DFT results

| Formula | Space group | System | Theory | Remark | Work function [eV] |
|---|---|---|---|---|---|
| Sn2HgBi2(100) surface | P-1 | 13.2 Å film | r2SCAN | - | 4.22 |
| HfMo2N3(10-10) surface | P6322 | 8.7 Å film | r2SCAN | doubtful: the differences between the cells may be largely numerical noise or rounding | 3.37 |
| Mg2LaZn2 | - | (100) film, about 9 Å thick (on the ordered crystal's own axes), with Sc for the outermost La | HSE06 | - | 3.54 |
| In2Si2P3Br3 | - | point defect Cd_In in a sheet, 25% Cd | PBEsol+D3(BJ) | doubtful | 5.76 |
| CN(010) surface | Pnnm | 10.6 Å film | PBEsol | doubtful | 4.14 |
| Mn3Fe | - | (0001) thin film, about 12 Å thick ({0001} on the underlying hexagonal axes), with Sn for the outermost Fe | r2SCAN | - | 4.35 |
| ScZrBi | - | (001) thin film, about 8 Å thick (on the ordered crystal's own axes), with Li for the outermost Sc | mTASK | - | 3.37 |
| Ti5RhSb2(101) surface | I4/mcm | 9.2 Å film | r2SCAN | - | 3.79 |
| Ca2Pd2Bi(010) surface | C2/c | 5.6 Å film | HSE06 | - | 3.58 |
| La2Ni2Ag(101) surface | P4/mbm | 8.5 Å film | r2SCAN | - | 2.60 |
| Co3Ni8(100) surface | C2/m | 11.3 Å film | PBEsol | - | 4.81 |
| nickel selenide | P-3m1 | two-dimensional structure, 1 layer | r2SCAN | - | 4.87 |